| crystal | symmetry | case | theory | remark | result |
|---|---|---|---|---|---|
| Ta4CoNi3Si4 | Pmm2 | - | r²SCAN+rVV10 | - | density of states within about 0.4 eV of the Fermi level 0.389 states/eV per atom |
| RbAlP | C2/m | on the lattice of RbInP | PBEsol | - | elastic Debye temperature 215.5 K |
| Cd4ZnGaN2 | P-6m2 | on the lattice of Co4ZnGaN2 | r2SCAN | - | bulk modulus 598 GPa |
| CaCrCoC2 | I-4m2 | - | LDA | - | volume 11.6 Å³ per atom |
| PtNi8 | I4/mmm | - | PET-OMat-S (machine-learned potential) | - | elastic constant C44 123.0 GPa; Poisson's ratio (Hill average) 0.309; longitudinal speed of sound in a polycrystal 5.506 km/s; transverse speed of sound in a polycrystal 2.896 km/s; elastic Debye temperature 428.5 K |
| Ru2NiCu5 | C2/m | - | PET-OMat-S (machine-learned potential) | - | volume 12.4 Å³ per atom |
| iron diboride | Pmmn | - | rSCAN | - | density of states within about 0.2 eV of the Fermi level 0.252 states/eV per atom |
| Ta2Au3 | I4/mmm | +2% uniaxial strain along [100], other dimensions held | AM05 | - | density of states within about 0.2 eV of the Fermi level 0.621 states/eV per atom |
| GdNiPd3In | R3m | - | PBEsol | - | volume 16.8 Å³ per atom |
| Mn2FeCoNi2 | P3m1 | +3% shear strain between [11-20] and [1-100] | SevenNet-l3i5 (machine-learned potential) | - | energy relative to the unstrained cell 3.380 meV/atom; shear stress 3.122 GPa |
| ordered Sn0.25Ge0.75 | P-4m2 | - | r2SCAN | - | formation energy 0.05 eV per atom |
| ordered PbZnSe0.5Te1.5 | P-4m2 | - | EV93 | - | median energy of the optical transitions 3.674 eV |
| Sn2MgO3 | Pmn21 | - | r²SCAN+D3(BJ) | - | mean electron effective mass 0.41 electron masses |
| La2Ir3RhGe4 | P-4m2 | - | PET-OMat-S (machine-learned potential) | - | volume 19.0 Å³ per atom |
| Cu3CS4 | I-42m | -1% uniaxial strain along [001] | PET-MAD-S 1.6 (machine-learned potential) | - | volume 15.3 Å³ per atom |
| Cl | Pbca | at 2 GPa | r²SCAN+rVV10 | - | hole mass (harmonic mean over directions) 1.969 m_e |
| MgZrGa6 | Cm | - | PET-OMAD-S (machine-learned potential) | - | formation energy -0.30 eV per atom |
| Al2BAs3 | Imm2 | +0.75% shear strain between [001] and [100] | LDA | - | energy relative to the unstrained cell 0.229 meV/atom; shear stress 0.505 GPa |
| LaCuSb2O7Cl | P4/mmm | - | r2SCAN | - | formation energy -1.76 eV per atom |
| GeClBr | C2/m | at 4 GPa | GAM | - | hole mass (harmonic mean over directions) 0.981 m_e |
| C8H9N3O2Se2 | P-1 | - | HSE06+D3(BJ) | - | formation energy -0.01 eV per atom |
| CdSnCl6 | R-3 | - | HSE06 | - | onset of strong absorption (10 per μm) 3.979 eV; reflectance at 589 nm 10.78 %; refractive index at 589 nm 1.977; extinction coefficient at 589 nm 0.000; refractive index at 193 nm 2.267; extinction coefficient at 193 nm 0.397 |
| Ce2Cu2O2TeS | Imma | - | r2SCAN | - | net magnetic moment 0.25 μB per atom |
| MnZr3O | Cmcm | - | r2SCAN | - | density 7.088 g/cm³; mean distance to the nearest neighbour 2.375 Å; lattice constant a 3.295 Å; lattice constant b 11.24 Å; lattice constant c 8.721 Å; mean distance from the Mn site to its 11 nearest neighbours 2.908 Å |
| InCu2SnBi | C2/m | - | MACE-MPA-0 (machine-learned potential) | - | lowest optical phonon at the zone centre (negative if imaginary) 39.53 cm⁻¹ |
| Mg4Pd3Cu | Cmmm | - | optPBE-vdW | doubtful: it includes the strain energy of another functional's geometry | formation energy -0.59 eV per atom |
| Hf2Ni2GaBi | P-4m2 | - | PBEsol | - | bulk modulus 136 GPa |
| ScBi2O4Cl | P4/mmm | - | SevenNet-l3i5 (machine-learned potential) | - | volume 16.4 Å³ per atom |
| silver tantalate | Pm-3m | on the lattice of KTaO3 | LDA | - | bulk modulus 215 GPa |
| CaCuFeGe2 | I-4m2 | +1.2% biaxial strain in the (001) plane | PBEsol | not the ground state | calculated band gap 0.00 eV |
| Ti3Fe2Co | Cm | - | PBEsol | - | mean distance from the Ti site to its 8 nearest neighbours 2.589 Å |
| SnPtS3Se | Pm | - | r²SCAN+rVV10 | - | volume 21.8 Å³ per atom |